DFT results

crystal, space group, case, functional, result, experiment
ordered Sc0.875In0.125N, R-3m, -, PET-OMat-S (machine-learned potential), lowest optical phonon at the zone centre (negative if imaginary) 72.59 cm⁻¹, -
antifluorite Li2Te, -, -, DFT (PBEsol), lowest optical phonon at the zone centre (negative if imaginary) 260.9 cm⁻¹; mean electronic relative permittivity 5.078; long-wavelength refractive index (mean over directions) 2.253; birefringence (extraordinary less ordinary index) 0.000, -
Ba2ZrSnO6 (barium zirconium tin oxide), Fm-3m, -, DFT (PBEsol), lowest optical phonon at the zone centre (negative if imaginary) 35.76 cm⁻¹; mean electronic relative permittivity 4.648; long-wavelength refractive index (mean over directions) 2.156; birefringence (extraordinary less ordinary index) 0.000, -
cubic LaAlO3, -, +2% biaxial strain in the (001) plane, revPBE+D3(BJ), lowest optical phonon at the zone centre (negative if imaginary) 152.1 cm⁻¹, -
HgZn7S6Se2, Cm, -, Stillinger-Weber (force field), lowest optical phonon at the zone centre (negative if imaginary) 53.59 cm⁻¹, -
wurtzite GaN, -, -, PET-MAD-S 1.6 (machine-learned potential), lowest optical phonon at the zone centre (negative if imaginary) 141.7 cm⁻¹, -
ZrSnSe4, -, "sheet, -2.4% biaxial strain in its plane", DFT (PBEsol), lowest optical phonon at the zone centre (negative if imaginary) 21.04 cm⁻¹, -
wurtzite AlN, P63mc, +1.5% biaxial strain in the (0001) plane, DFT (PBEsol), lowest optical phonon at the zone centre (negative if imaginary) 240.2 cm⁻¹; mean electronic relative permittivity 4.622, unstrained AlN (P63mc): electronic permittivity 4.6
ordered In0.5Al0.5Sb, R3m, "+1.5% biaxial strain in the (0001) plane, other dimensions held", DFT (PBEsol), lowest optical phonon at the zone centre (negative if imaginary) 39.89 cm⁻¹, -
In2Ga2As3Sb, Pm, -, PET-MAD-S 1.6 (machine-learned potential), lowest optical phonon at the zone centre (negative if imaginary) 37.80 cm⁻¹, -
Zn6Cu2CO, P4/mmm, -, MACE-MPA-0 (machine-learned potential), lowest optical phonon at the zone centre (negative if imaginary) -166.9 cm⁻¹, -
TaNbV2O10 (tantalum niobium vanadium oxide), Pm, +1.2% biaxial strain in the (100) plane, DFT (PBEsol), lowest optical phonon at the zone centre (negative if imaginary) 28.66 cm⁻¹; mean electronic relative permittivity 5.774; long-wavelength refractive index (mean over directions) 2.403, -
delafossite CuInO2, -, -2% biaxial strain in the (0001) plane, DFT (PBEsol), lowest optical phonon at the zone centre (negative if imaginary) 124.2 cm⁻¹, -
Sn2SiGe3N8, Cm, -, PET-OMAD-S (machine-learned potential), lowest optical phonon at the zone centre (negative if imaginary) 128.3 cm⁻¹, -
TiS2, P-3m1, -, optB88-vdW, lowest optical phonon at the zone centre (negative if imaginary) 126.2 cm⁻¹, -
NbSiP, P4/nmm, -, r2SCAN meta-GGA, lowest optical phonon at the zone centre (negative if imaginary) 107.2 cm⁻¹, -
B3P2As, I-4m2, +1% uniaxial strain along [100], r2SCAN meta-GGA, lowest optical phonon at the zone centre (negative if imaginary) 220.4 cm⁻¹, -
In3Ga2AlAs6 (indium gallium aluminum arsenide), P3m1, -, PET-OMat-S+D3(BJ) (machine-learned potential), lowest optical phonon at the zone centre (negative if imaginary) 27.66 cm⁻¹, -
TaTe4, P4/mcc, -, DFT (PBE), lowest optical phonon at the zone centre (negative if imaginary) 63.01 cm⁻¹, -
Be2Ge (beryllium germanide), Fm-3m, +1.5% biaxial strain in the (110) plane, DFT (PBEsol), lowest optical phonon at the zone centre (negative if imaginary) 343.2 cm⁻¹, -
CuPt-ordered GaAlAs2, R3m, -0.75% uniaxial strain along [0001], PET-OMat-S+D3(BJ) (machine-learned potential), lowest optical phonon at the zone centre (negative if imaginary) 58.99 cm⁻¹, -
4H-ZnS, -, +4.5% shear strain between [11-20] and [1-100], DFT (PBEsol), lowest optical phonon at the zone centre (negative if imaginary) 53.99 cm⁻¹; mean electronic relative permittivity 6.077, unstrained ZnS (phase not stated): electronic permittivity 5.13
ScSn2BiO6 (scandium tin bismuth oxide), P4/mmm, -, MACE-MPA-0 (machine-learned potential), lowest optical phonon at the zone centre (negative if imaginary) -194.8 cm⁻¹, -
YCoO3, R3c, -, SevenNet-0 (machine-learned potential), lowest optical phonon at the zone centre (negative if imaginary) -31.17 cm⁻¹, -
rock-salt TiN, Fm-3m, -3.6% uniaxial strain along [111], MEAM (force field), lowest optical phonon at the zone centre (negative if imaginary) 470.2 cm⁻¹, -
LiNbO2 (lithium niobium oxide), P63/mmc, "+3% biaxial strain in the (0001) plane, other dimensions held", DFT (PBEsol), lowest optical phonon at the zone centre (negative if imaginary) 61.73 cm⁻¹, -
RbPb2PBr2, P-6m2, -, DFT (PBEsol), lowest optical phonon at the zone centre (negative if imaginary) 38.77 cm⁻¹, -
In6N5P, Cm, -, MACE-MPA-0 (machine-learned potential), lowest optical phonon at the zone centre (negative if imaginary) 60.11 cm⁻¹, -
Cs3Cl2Br, Immm, -, vdW-DF-cx, lowest optical phonon at the zone centre (negative if imaginary) 39.47 cm⁻¹, -
MgGeCS, Pmm2, -, PET-MAD-S 1.6 (machine-learned potential), lowest optical phonon at the zone centre (negative if imaginary) 146.0 cm⁻¹, -
RbKS3 (rubidium potassium sulfide), Cmc21, -3% uniaxial strain along [001], DFT (PBEsol), lowest optical phonon at the zone centre (negative if imaginary) 54.13 cm⁻¹; mean electronic relative permittivity 4.305; long-wavelength refractive index (mean over directions) 2.075, -
rhombohedral Bi, R-3m, at 6 GPa, SevenNet-l3i5 (machine-learned potential), lowest optical phonon at the zone centre (negative if imaginary) 52.66 cm⁻¹, -